When CsIr2Ge2 [I4/mmm] is calculated with r2SCAN meta-GGA, the theoretical density is 8.80 g/cc, the E_coh is 4.85 eV per atom and the electronic density of states at the Fermi level N(E_F) is 0.541 per eV per atom.

When BiMnF8 [Cmmm] is calculated with r²SCAN+U, the theoretical density is 5.21 g/cc and the signed distance to the hull of all other phases (positive above) is 74 meV/atom.

When ordered Mg0.75Cd0.25Se [#215] is calculated with r²SCAN+rVV10, the theoretical density is 3.91 g/cc, the signed distance to the hull of all other phases (positive above) is 19 meV/atom and the E_coh is 3.47 eV per atom.

We ran r²SCAN+rVV10 on Cs2KYBr6 [#84] and found that its theoretical density is 4.06 g/cc and its E_coh is 3.70 eV per atom.

We ran r2SCAN meta-GGA on ordered Ta0.5Nb0.5C [#227] and found that its theoretical density is 11.06 g/cc, its signed distance to the hull of all other phases (positive above) is -5 meV/atom, its E_coh is 8.07 eV per atom and its electronic density of states at the Fermi level N(E_F) is 0.35 per eV per atom.

We ran r²SCAN+rVV10 on ordered Hf0.5Zr0.5OS [#160] and found that its theoretical density is 6.09 g/cc, its signed distance to the hull of all other phases (positive above) is 67 meV/atom and its E_coh is 6.87 eV per atom.

When HfNCl [#156] is calculated with r²SCAN+rVV10, the theoretical density is 6.93 g/cc, the signed distance to the hull of all other phases (positive above) is 279 meV/atom and the E_coh is 6.18 eV per atom.

When NdPdAg4As2 [#11] (no spin) is calculated with r2SCAN meta-GGA, the theoretical density is 9.00 g/cc and the electronic density of states at the Fermi level N(E_F) is 0.36 per eV per atom.

We ran DFT (PBE) on Fe2Co5Ga [#139] and found that its theoretical density is 8.56 g/cc, its signed distance to the hull of all other phases (positive above) is 59 meV/atom, its E_coh is 4.76 eV per atom and its electronic density of states at the Fermi level N(E_F) is 0.85 per eV per atom.

We ran r2SCAN meta-GGA on TbMnO3 [#62] and found that its theoretical density is 7.65 g/cc and its signed distance to the hull of all other phases (positive above) is -39 meV/atom.

We ran r²SCAN+U on LiCrV6O8 [#12] and found that its theoretical density is 5.29 g/cc and its signed distance to the hull of all other phases (positive above) is 65 meV/atom.

When Na5Au12 [I-4m2] is calculated with r2SCAN meta-GGA, the theoretical density is 11.48 g/cc, the signed distance to the hull of all other phases (positive above) is 26 meV/atom, the E_coh is 3.05 eV per atom and the electronic density of states at the Fermi level N(E_F) is 0.26 per eV per atom.

We ran r2SCAN meta-GGA on LiReO3 [#62] and found that its theoretical density is 7.98 g/cc, its E_coh is 5.38 eV per atom and its electronic density of states at the Fermi level N(E_F) is 0.332 per eV per atom.

We ran r2SCAN meta-GGA on AgAcO2 [#166] and found that its theoretical density is 7.18 g/cc, its signed distance to the hull of all other phases (positive above) is 8 meV/atom and its E_coh is 5.34 eV per atom.

We ran r²SCAN+rVV10 on cubic Cs2AgBiI6 and found that its theoretical density is 5.15 g/cc, its signed distance to the hull of all other phases (positive above) is 14 meV/atom and its E_coh is 2.60 eV per atom.

When SnP4F2 [Pm] is calculated with optB86b-vdW, the theoretical density is 3.51 g/cc.

When Li5Fe3Si2O10 [C2] is calculated with r²SCAN+U, the theoretical density is 4.07 g/cc.

When Cs2TlGaF6 [#225] is calculated with DFT (PBEsol), the theoretical density is 5.71 g/cc.

We ran r²SCAN+rVV10 on Cs2Co2Te2Cl [#139] and found that its theoretical density is 5.51 g/cc, its signed distance to the hull of all other phases (positive above) is 91 meV/atom, its E_coh is 3.49 eV per atom and its electronic density of states at the Fermi level N(E_F) is 0.23 per eV per atom.

When Sc2MnAl3 [#166] is calculated with r2SCAN meta-GGA, the theoretical density is 3.53 g/cc, the signed distance to the hull of all other phases (positive above) is -27 meV/atom, the E_coh is 4.18 eV per atom and the electronic density of states at the Fermi level N(E_F) is 0.58 per eV per atom.

We ran r²SCAN+U on cubic perovskite TlMnF3 and found that its theoretical density is 6.88 g/cc and its signed distance to the hull of all other phases (positive above) is -25 meV/atom. Experimentally, TlMnF3 (Pm-3m) has a density of 6.79 g/cm³ (cubic perovskite).

We ran r²SCAN+U on tetragonal MnV2O4 [#88] and found that its theoretical density is 4.72 g/cc and its signed distance to the hull of all other phases (positive above) is -58 meV/atom. As measured, MnV2O4 (cubic spinel, Fd-3m) has a density of 4.76 g/cm³ (pycnometry).

We ran r²SCAN+U+rVV10 on Ni4CrCl10 [P-1] and found that its theoretical density is 3.48 g/cc and its signed distance to the hull of all other phases (positive above) is 19 meV/atom.

When Sc3Os2Si3 [#63] is calculated with r2SCAN meta-GGA, the theoretical density is 7.37 g/cc, the signed distance to the hull of all other phases (positive above) is 9 meV/atom, the E_coh is 6.17 eV per atom and the electronic density of states at the Fermi level N(E_F) is 0.35 per eV per atom.

When TmCuO3 [P63/mmc] is calculated with r2SCAN meta-GGA, the theoretical density is 7.92 g/cc, the signed distance to the hull of all other phases (positive above) is 70 meV/atom and the electronic density of states at the Fermi level N(E_F) is 0.17 per eV per atom.

We ran DFT (PBE) on K3FeS4 [#42] and found that its theoretical density is 2.20 g/cc and its E_coh is 3.25 eV per atom.

When Cr2MnSi6 [#69] is calculated with r2SCAN meta-GGA, the theoretical density is 5.22 g/cc, the signed distance to the hull of all other phases (positive above) is 31 meV/atom, the E_coh is 4.47 eV per atom and the electronic density of states at the Fermi level N(E_F) is 0.15 per eV per atom.

We ran r2SCAN meta-GGA on Eu2BeGe3 [#191] and found that its theoretical density is 6.88 g/cc, its E_coh is 3.92 eV per atom and its electronic density of states at the Fermi level N(E_F) is 0.42 per eV per atom.

When NiMnTc2O6 [R-3] is calculated with r²SCAN+rVV10, the theoretical density is 6.34 g/cc and the E_coh is 5.52 eV per atom.

We ran r²SCAN+U on K2Cr3Cl2F6 [#14] and found that its theoretical density is 3.03 g/cc and its signed distance to the hull of all other phases (positive above) is -5 meV/atom.

When LiFe2F7 [#24] is calculated with r²SCAN+U, the theoretical density is 3.10 g/cc.

When KTiF5 [#74] is calculated with DFT (PBEsol), the theoretical density is 2.74 g/cc.